Simulation summary

formula, symmetry, system, functional, deformation energy ΔE at 12.5% strain in tension [meV per atom], deformation energy ΔE at 15% strain in tension [meV per atom], deformation energy ΔE at 17.5% strain in tension [meV per atom]
Mo, No. 229, "ordered Zr-for-Mo substitution (1 per 16 Mo sites), uncharged Mo15Zr ordered cell, symmetry Pm-3m, pulled along [100] under uniaxial stress", DFT (r2SCAN), 215.8, 281.7, 344.8